Calculated properties

rev-vdW-DF2 run on MoI3 on the (111) surface of molybdenum finished: shortest bond from adsorbate Mo to surface Mo = 2.43 angstrom, d_min(I–Mo), adsorbate I to surface Mo = 2.86 angstrom, Mo-I bond length of the adsorbed species = 2.97 angstrom
rev-vdW-DF2 run on Mo(N(CH3)2)(NH) adsorbed on Mo/N-terminated β-Mo2N(001) finished: shortest bond from adsorbate Mo to surface Mo = 2.64 angstrom, d_min(N–Mo), adsorbate N to surface Mo = 2.07 angstrom, maximum Mo-N bond length within the adsorbate = 2.13 angstrom, C-N bond length of the adsorbed species = 1.48 angstrom